Calculated properties

Task: estimate the HSE06 result for tetragonal CdZn<sub>4</sub>STe<sub>4</sub> (space group I-4).
Answer: volume 28.0 Å³/atom

Q: What does PET-MAD-S 1.6+D3(BJ) (machine-learned potential) give for orthorhombic RbHg<sub>2</sub>InSe<sub>4</sub> (space group I222)?
A: The volume is 31.4 Å³/atom.

Task: estimate the SevenNet-l3i5 (machine-learned potential) result for tetragonal TiNbN<sub>2</sub> (space group I4<sub>1</sub>/amd).
Answer: volume 10.3 Å³/atom

Task: estimate the GFN1-xTB (tight binding) result for tetragonal InGa<sub>2</sub>AlP<sub>4</sub> (space group P-42m).
Answer: volume 22.9 Å³/atom

Task: estimate the PET-OMat-S (machine-learned potential) result for rhombohedral Ba<sub>2</sub>SeTe (space group R-3m).
Answer: volume 40.8 Å³/atom

Q: What does r2SCAN give for triclinic GePb<sub>2</sub>Si<sub>2</sub>C<sub>4</sub>Sn (space group P1)?
A: The volume is 16.2 Å³/atom.

Task: estimate the PBEsol result for orthorhombic Co<sub>9</sub>Al<sub>2</sub>Ga (space group Immm).
Answer: volume 11.0 Å³/atom

Task: estimate the PET-OMAD-S (machine-learned potential) result for rhombohedral Pb<sub>2</sub>SbI (space group R-3m).
Answer: volume 34.6 Å³/atom

Task: estimate the MACE-MPA-0 (machine-learned potential) result for cubic ZnSn (space group Pm-3m).
Answer: volume 22.2 Å³/atom

Q: What does MACE-MPA-0 (machine-learned potential) give for Ti5Ga (space group Cmmm)?
A: The volume is 16.7 Å³/atom.

Q: What does HSE06 give for orthorhombic CdMg<sub>3</sub>SeTe<sub>3</sub> (space group Amm2)?
A: The volume is 32.2 Å³/atom.

Task: estimate the SCAN result for cubic SbRh<sub>3</sub> (space group Pm-3m).
Answer: volume 15.0 Å³/atom